Calculated properties

At the r2SCAN+rVV10 level, monoclinic Rb3AmP2S8 (P21) shows a S 3p electron count per atom (filled states) of 4.7 and a centre of gravity of the occupied S 3p states with respect to the top of the valence band of -2.35 eV.
At the DFT (r2SCAN) level, monoclinic Y3NiPt8 (Cm) shows an Y 4d electron count per atom (filled states) of 2.0, an yttrium 4d band centre (filled states only, Fermi level at zero) of -3.15 eV, a Ni 3d electron count per atom (filled states) of 8.8, a nickel 3d band centre (filled states only, Fermi level at zero) of -1.56 eV, a Pt 5d electron count per atom (filled states) of 9.0 and a platinum 5d band centre (filled states only, Fermi level at zero) of -3.56 eV.
At the DFT (r2SCAN) level, orthorhombic LiCeGe2 (Pnma) shows a Ce 5d electron count per atom (filled states) of 2.2, a cerium 5d band centre (filled states only, Fermi level at zero) of -2.51 eV, a Ce 4f electron count per atom (filled states) of 1.2, a cerium 4f band centre (filled states only, Fermi level at zero) of -0.46 eV, a Ge 4s electron count per atom (filled states) of 1.4 and a germanium 4s band centre (filled states only, Fermi level at zero) of -8.72 eV.
At the DFT (r2SCAN) level, rhombohedral YSc2MgGa4 (R-3m) shows a Ga 4p electron count per atom (filled states) of 2.4 and a gallium 4p band centre (filled states only, Fermi level at zero) of -2.61 eV.
According to r2SCAN+rVV10, orthorhombic BaBi2CuS4 (Cmcm) has a Ba 5p electron count per atom (filled states) of 6.0, a barium 5p band centre (filled states only, Fermi level at zero) of -14.17 eV, a Bi 6s electron count per atom (filled states) of 2.0, a bismuth 6s band centre (filled states only, Fermi level at zero) of -11.49 eV, a Bi 6p electron count per atom (filled states) of 2.3 and a Cu 3d electron count per atom (filled states) of 9.8.
According to DFT (r2SCAN), orthorhombic Sm2Ir3Ge5 (Ibam) has a Sm 5d electron count per atom (filled states) of 2.2, a samarium 5d band centre (filled states only, Fermi level at zero) of -2.90 eV, an Ir 5d electron count per atom (filled states) of 8.1, an iridium 5d band centre (filled states only, Fermi level at zero) of -3.28 eV, a Ge 4s electron count per atom (filled states) of 1.4 and a germanium 4s band centre (filled states only, Fermi level at zero) of -9.33 eV.
According to DFT (r2SCAN), Y4Ag2AuGa (R-3m) has a Ga 4s electron count per atom (filled states) of 1.2, a gallium 4s band centre (filled states only, Fermi level at zero) of -6.33 eV, a Ga 4p electron count per atom (filled states) of 2.7 and a gallium 4p band centre (filled states only, Fermi level at zero) of -1.84 eV.
According to DFT (r2SCAN), monoclinic Ca2Cu2Ge (C2/c) has a Cu 3d electron count per atom (filled states) of 9.8, a copper 3d band centre (filled states only, Fermi level at zero) of -3.32 eV, a Ge 4s electron count per atom (filled states) of 1.7, a germanium 4s band centre (filled states only, Fermi level at zero) of -8.69 eV, a Ge 4p electron count per atom (filled states) of 4.1 and a germanium 4p band centre (filled states only, Fermi level at zero) of -2.63 eV.
According to DFT (r2SCAN), trigonal Ni10SnP3 (P-3m1) has a P 3p electron count per atom (filled states) of 3.8 and a phosphorus 3p band centre (filled states only, Fermi level at zero) of -6.10 eV.
According to DFT (r2SCAN), Ti2NbNi2 (P4/mbm) has a Ti 3d electron count per atom (filled states) of 2.9, a titanium 3d band centre (filled states only, Fermi level at zero) of -2.02 eV, a Nb 4d electron count per atom (filled states) of 4.4, a niobium 4d band centre (filled states only, Fermi level at zero) of -1.87 eV, a Ni 3d electron count per atom (filled states) of 8.8 and a nickel 3d band centre (filled states only, Fermi level at zero) of -2.51 eV.
According to DFT (r2SCAN), orthorhombic Mn6Co5Rh (Immm) has a Mn 3d electron count per atom (filled states) of 5.7, a manganese 3d band centre (filled states only, Fermi level at zero) of -2.15 eV, a Co 3d electron count per atom (filled states) of 7.9, a cobalt 3d band centre (filled states only, Fermi level at zero) of -1.77 eV, a Rh 4d electron count per atom (filled states) of 8.4 and a rhodium 4d band centre (filled states only, Fermi level at zero) of -3.03 eV.
According to DFT (r2SCAN), monoclinic LaCm3(PO4)4 (Cm) has a La 5d electron count per atom (filled states) of 1.1, a centre of gravity of the occupied La 5d states with respect to the top of the valence band of -3.72 eV, a La 4f electron count per atom (filled states) of 0.2, a centre of gravity of the occupied La 4f states with respect to the top of the valence band of -2.53 eV, a Cm 6d orbital occupancy per atom of 1.1 and a mean energy of filled Cm 6d states referenced to the top of the valence band of -3.74 eV.
According to DFT (r2SCAN), trigonal copper(I) phosphate (P-3m1) has a Cu 3d electron count per atom (filled states) of 9.7, a centre of gravity of the occupied Cu 3d states with respect to the top of the valence band of -1.42 eV, a P 3p electron count per atom (filled states) of 1.1, a centre of gravity of the occupied P 3p states with respect to the top of the valence band of -8.04 eV, an O 2p electron count per atom (filled states) of 5.1 and a centre of gravity of the occupied O 2p states with respect to the top of the valence band of -6.00 eV.
At the DFT (r2SCAN) level, rhombohedral SrNiIr2Ga4 (R-3m) shows a Ga 4p electron count per atom (filled states) of 2.3 and a gallium 4p band centre (filled states only, Fermi level at zero) of -3.80 eV.
At the DFT (r2SCAN) level, monoclinic La2PdScO6 (C2/m) shows a Sc 3d electron count per atom (filled states) of 1.2, a centre of gravity of the occupied Sc 3d states with respect to the top of the valence band of -3.66 eV, an O 2p electron count per atom (filled states) of 4.9 and a centre of gravity of the occupied O 2p states with respect to the top of the valence band of -3.19 eV.
According to r2SCAN+U, cubic K2NpTaO6 (Fm-3m) has a K 3p electron count per atom (filled states) of 6.0, a centre of gravity of the occupied K 3p states with respect to the top of the valence band of -12.54 eV, a Np 6d electron count per atom (filled states) of 1.6, a centre of gravity of the occupied Np 6d states with respect to the top of the valence band of -3.93 eV, a Np 5f electron count per atom (filled states) of 3.6 and a centre of gravity of the occupied Np 5f states with respect to the top of the valence band of -1.90 eV.
At the DFT (r2SCAN) level, tetragonal YRhIn5 (P4/mmm) shows an Y 4d electron count per atom (filled states) of 2.4, an yttrium 4d band centre (filled states only, Fermi level at zero) of -2.43 eV, a Rh 4d electron count per atom (filled states) of 8.5, a rhodium 4d band centre (filled states only, Fermi level at zero) of -2.58 eV, an In 5s electron count per atom (filled states) of 1.1 and an indium 5s band centre (filled states only, Fermi level at zero) of -5.96 eV.
According to DFT (r2SCAN), RbGaH2AsO4F3 (C2/c) has a Rb 4p electron count per atom (filled states) of 6.0, a centre of gravity of the occupied Rb 4p states with respect to the top of the valence band of -7.14 eV, a Ga 4s electron count per atom (filled states) of 0.4, a centre of gravity of the occupied Ga 4s states with respect to the top of the valence band of -5.66 eV, a Ga 4p electron count per atom (filled states) of 0.6 and a centre of gravity of the occupied Ga 4p states with respect to the top of the valence band of -3.69 eV.
According to r2SCAN+rVV10, tetragonal RbAl(NH2)4 (P4/n) has a H 1s electron count per atom (filled states) of 0.4 and a centre of gravity of the occupied H 1s states with respect to the top of the valence band of -5.90 eV.
At the DFT (r2SCAN) level, tetragonal NbNi9Ga2 (P4/mmm) shows a Nb 4d electron count per atom (filled states) of 4.4, a niobium 4d band centre (filled states only, Fermi level at zero) of -3.57 eV, a Ni 3d electron count per atom (filled states) of 8.8, a nickel 3d band centre (filled states only, Fermi level at zero) of -2.03 eV, a Ga 4s electron count per atom (filled states) of 1.3 and a gallium 4s band centre (filled states only, Fermi level at zero) of -7.49 eV.
According to DFT (r2SCAN), rhombohedral SnBiP2 (R-3m) has a Sn 5s electron count per atom (filled states) of 1.5, a tin 5s band centre (filled states only, Fermi level at zero) of -6.98 eV, a Sn 5p electron count per atom (filled states) of 2.1, a Bi 6s electron count per atom (filled states) of 1.9, a bismuth 6s band centre (filled states only, Fermi level at zero) of -10.83 eV and a Bi 6p electron count per atom (filled states) of 2.6.
At the DFT (r2SCAN) level, orthorhombic ZrPdSb (Pnma) shows a Zr 4d electron count per atom (filled states) of 3.2, a zirconium 4d band centre (filled states only, Fermi level at zero) of -2.34 eV, a Pd 4d electron count per atom (filled states) of 9.3, a palladium 4d band centre (filled states only, Fermi level at zero) of -3.91 eV, a Sb 5s electron count per atom (filled states) of 1.5 and an antimony 5s band centre (filled states only, Fermi level at zero) of -10.89 eV.
According to r2SCAN+rVV10, hexagonal BiNb3Te3 (P63/m) has a Bi 6s electron count per atom (filled states) of 1.6, a bismuth 6s band centre (filled states only, Fermi level at zero) of -11.40 eV, a Bi 6p electron count per atom (filled states) of 3.4, a bismuth 6p band centre (filled states only, Fermi level at zero) of -3.17 eV, a Nb 4d electron count per atom (filled states) of 4.4 and a niobium 4d band centre (filled states only, Fermi level at zero) of -2.19 eV.
According to DFT (r2SCAN), tetragonal TiNbGe (I4/mmm) has a Ti 3d electron count per atom (filled states) of 2.9, a titanium 3d band centre (filled states only, Fermi level at zero) of -1.54 eV, a Nb 4d electron count per atom (filled states) of 4.4, a niobium 4d band centre (filled states only, Fermi level at zero) of -2.24 eV, a Ge 4s electron count per atom (filled states) of 1.3 and a germanium 4s band centre (filled states only, Fermi level at zero) of -9.14 eV.
According to r2SCAN+rVV10, monoclinic Ba6BiS2I3 (C2/m) has a S 3p electron count per atom (filled states) of 5.4, a sulfur 3p band centre (filled states only, Fermi level at zero) of -4.02 eV, an I 5p electron count per atom (filled states) of 5.7 and an iodine 5p band centre (filled states only, Fermi level at zero) of -5.50 eV.
At the r2SCAN+rVV10 level, triclinic C11H16N2O2SiW (P-1) shows a Si 3p electron count per atom (filled states) of 1.5, a centre of gravity of the occupied Si 3p states with respect to the top of the valence band of -3.34 eV, a C 2p electron count per atom (filled states) of 3.0, a centre of gravity of the occupied C 2p states with respect to the top of the valence band of -5.04 eV, an O 2p electron count per atom (filled states) of 4.5 and a centre of gravity of the occupied O 2p states with respect to the top of the valence band of -6.20 eV.
At the DFT (r2SCAN) level, monoclinic Na4Sr2SiP4 (Cc) shows a Si 3p electron count per atom (filled states) of 2.5, a P 3p electron count per atom (filled states) of 4.6 and a centre of gravity of the occupied P 3p states with respect to the top of the valence band of -1.33 eV.
At the DFT (r2SCAN) level, orthorhombic SrAg3Al2 (Pnma) shows an Ag 4d electron count per atom (filled states) of 9.8, a silver 4d band centre (filled states only, Fermi level at zero) of -5.44 eV, an Al 3p electron count per atom (filled states) of 2.8 and an aluminum 3p band centre (filled states only, Fermi level at zero) of -2.99 eV.
At the DFT (r2SCAN) level, tetragonal Ti4NbNi4P4 (I4/m) shows a Ti 3d electron count per atom (filled states) of 3.0, a titanium 3d band centre (filled states only, Fermi level at zero) of -2.24 eV, a Nb 4d electron count per atom (filled states) of 4.5, a niobium 4d band centre (filled states only, Fermi level at zero) of -2.30 eV, a Ni 3d electron count per atom (filled states) of 8.9 and a nickel 3d band centre (filled states only, Fermi level at zero) of -2.39 eV.
At the r2SCAN+rVV10 level, C14H13N3O3 (Cc) shows a C 2p electron count per atom (filled states) of 2.6, a centre of gravity of the occupied C 2p states with respect to the top of the valence band of -5.65 eV, a H 1s electron count per atom (filled states) of 0.6, a centre of gravity of the occupied H 1s states with respect to the top of the valence band of -6.57 eV, an O 2p electron count per atom (filled states) of 4.5 and a centre of gravity of the occupied O 2p states with respect to the top of the valence band of -4.54 eV.
At the r2SCAN+rVV10 level, Ba2ScCl7 (P21/c) shows a Ba 5p electron count per atom (filled states) of 6.0, a centre of gravity of the occupied Ba 5p states with respect to the top of the valence band of -10.91 eV, a Sc 3d electron count per atom (filled states) of 1.5, a Cl 3p electron count per atom (filled states) of 5.6 and a centre of gravity of the occupied Cl 3p states with respect to the top of the valence band of -1.59 eV.
At the DFT (r2SCAN) level, tetragonal La2MgSnN (P4/mmm) shows a Sn 5p electron count per atom (filled states) of 3.1, a tin 5p band centre (filled states only, Fermi level at zero) of -2.00 eV, a N 2p electron count per atom (filled states) of 4.2 and a nitrogen 2p band centre (filled states only, Fermi level at zero) of -3.39 eV.